crystal, system, method, remark, switching barrier [meV per formula unit], "energy of the reversed state relative to the start, with the dopants left in place [meV per formula unit]"
w-Al0.75Sc0.25N:Y with Y at 2.08% of cation sites, "σ = 0, Al35Sc12YN48 SQS (one configuration), homogeneous P reversal, wurtzite → h-BN-like → inverted wurtzite", PBEsol, not checked against measurements, 89.4, 7.3